With revPBE, we obtain for MoHfC (No. 156) a theoretical electronic band gap of 0.00 eV.
With r²SCAN, we obtain for Al3In3N4P2 (No. 156) (P = 9 GPa) a theoretical electronic band gap of 0.00 eV.
With HSE06+D3(BJ), we obtain for a sheet of GaAlNa2Se2Te2 a theoretical electronic band gap of 0.00 eV.
With HSE06@PBE, we obtain for orthorhombic ZnGeN2 (Pna21) (+2.4% biaxial strain in the (001) plane) a theoretical electronic band gap of 2.72 eV. When unstrained ZnGeN2 (Pna21) is measured, the band gap is 3.4 eV (direct).
With PBEsol, we obtain for AlNb3N4 (No. 187) a theoretical electronic band gap of 0.00 eV.
Calculations on Ga3Sc2YN6 (No. 156) (P = 9 GPa) with HSE06 yield a theoretical electronic band gap of 1.73 eV.
Calculations on GaNi3Mg2 (No. 166) (+4.5% strain along [1-100], no Poisson relaxation) with PBEsol yield a theoretical electronic band gap of 0.00 eV.
Calculations on Ge2Sc2Te5 (No. 164) with HSE06 yield a theoretical electronic band gap of 1.04 eV.
Calculations on TiPtSi (F-43m) (on the lattice of HfPtSi) with GW (G0W0@PBE) yield a theoretical electronic band gap of 1.19 eV.
With rev-vdW-DF2, we obtain for AlSc2N3 (No. 139) a theoretical electronic band gap of 0.30 eV.
With WC, we obtain for CuNiCo (No. 44) ((100)-plane biaxial strain: +3%) a theoretical electronic band gap of 0.00 eV.
Calculations on wurtzite SiGe (No. 186) ((11-20)-plane biaxial strain: +1.2%) with PBEsol yield a theoretical electronic band gap of 0.25 eV. Experimentally, Si0.5Ge0.5 (alloy, amorphous) has an optical gap of 1.45 eV (film, hydrogenated a-Si,Ge:H, about 50 at.% Ge, glow discharge, Tauc plot).